Simulation summary

When the clean TiO2-terminated tetragonal SrTiO3(001) surface after substitution of 5.0 O nm⁻² by 2 Br each (lateral cell area of 1.21 nm²) is calculated with r2SCAN+rVV10 (remark: a rebuilt layer, which a real surface needn't reach), the average Bader atomic charge before the modification, for lifted surface Sr bonded to 5 of the added Br is 1.62 e, the post-modification mean Bader charge, lifted surface Sr bonded to 5 added Br is 1.62 e, the avg. Sr–O backbond length, pre-modification (only bonds left intact, raised surface Sr with 5 added Br attached) is 2.656 Å and the final mean length of the Sr–O back bonds that survive modification, for surface Sr lifted and bonded to 5 added Br is 2.580 Å.